DFT results

DFT (PBEsol) predicts that cubic nickel (Fm$\bar{3}$m) (in shear on (110) along [001], other stresses relaxed) (remark: past the first instability in PBEsol) has a lowest phonon frequency at 17.5% shear strain (small-supercell wavevectors, translational modes excluded, negative if imaginary) of 0.88 THz, a lowest phonon frequency at 21% shear strain (small-supercell wavevectors, translational modes excluded, negative if imaginary) of -1.95 THz, a lowest phonon frequency at 24.5% shear strain (small-supercell wavevectors, translational modes excluded, negative if imaginary) of -3.43 THz and a lowest phonon frequency at 28% shear strain (small-supercell wavevectors, translational modes excluded, negative if imaginary) of -4.41 THz. DFT (r2SCAN) gives cubic rhodium aluminide (Pm$\bar{3}$m) (in tension along [100], other stresses relaxed) a minimum phonon frequency over q-points commensurate with a small supercell at a tensile strain of 20% (excluding acoustic modes at Γ, imaginary given as negative) of 1.62 THz and a minimum phonon frequency over q-points commensurate with a small supercell at a tensile strain of 25% (excluding acoustic modes at Γ, imaginary given as negative) of 1.06 THz. DFT (r2SCAN) gives cubic cobalt disilicide (Fm$\bar{3}$m) (fluorite-type structure, under a constant hydrostatic tension of 2 GPa, in shear on (001) along [110], other stresses relaxed, stress and strain counted from the hydrostatic state) a lowest phonon frequency at 10.5% shear strain (small-supercell wavevectors, translational modes excluded, negative if imaginary) of 0.94 THz. DFT (r2SCAN) predicts that tetragonal titania (P4$_2$/mnm) (rutile-type structure, in shear on (110) along [001], other stresses relaxed) has a lowest phonon frequency at 1.4% shear strain (small-supercell wavevectors, translational modes excluded, negative if imaginary) of 1.37 THz. DFT (r2SCAN) gives cubic ruthenium monosilicide (Pm$\bar{3}$m) (under a constant hydrostatic pressure of 8 GPa, in tension along [100], other stresses relaxed, stress and strain counted from the hydrostatic state) (remark: past the first instability in r2SCAN) a minimum phonon frequency over q-points commensurate with a small supercell at a tensile strain of 10% (excluding acoustic modes at Γ, imaginary given as negative) of -2.27 THz. DFT (r2SCAN) gives Ag (Fm-3m) (in shear on (111) along [1-10], other stresses relaxed) a lowest phonon frequency at 10.5% shear strain (small-supercell wavevectors, translational modes excluded, negative if imaginary) of 1.25 THz.